First-principles data

Q: What does HSE06 give for the H_{i}-V_{Ga} complex in wurtzite GaN (charge +1, spin 3/2, about Cs symmetry, nucleus: Ga with 4 N at 1.93 to 1.95 Å, 1.94 Å from the atom with the most spin) (remark: a state with opposed spins is lower; the ground state is unsure)?
A: The nuclear quadrupole coupling constant (NQCC) of gallium-69 is 13.1 MHz, the EFG asymmetry parameter η is 0.08, the spin density integrated over the atom's Voronoi cell is -0.005 electrons, the s-orbital spin population in the atom's PAW sphere is -0.006 electrons, the spin-up minus spin-down p occupation in the atom's PAW sphere is -0.011 electrons and the d-projected spin magnetization within the atom's PAW sphere is 0.009 electrons.

Q: What does DD-PBE0 on HSE06 geometries give for Mn on Ga's site in beta-Ga2O3 (C2/m) (charge +1, spin 3/2, on the Ga site with 6 O at a mean 2.00 Å, about Cs symmetry, nucleus: Ga with 4 O at 1.82 to 1.87 Å, 3.35 Å from the atom with the most spin, mean of 2 alike)?
A: The nuclear quadrupole coupling constant (NQCC) of gallium-69 is 17.3 MHz and the spin density integrated over the atom's Voronoi cell is 0.003 electrons.

Task: estimate the PBEsol on HSE06 geometries result for Zn on Ga's site next to Zn on Ga's site in InGaZnO4 (P2/m) (Ga and Zn ordered in rows, charge +1, spin 3/2, about Cs symmetry, nucleus: Ga with 5 O at 1.84 to 2.15 Å, 3.97 Å from the atom with the most spin, mean of 2 alike) (remark: a mean over unlike nuclei or directions; the sign means little, as η is near 1).
Answer: nuclear quadrupole coupling constant (NQCC) of gallium-69 -13.0 MHz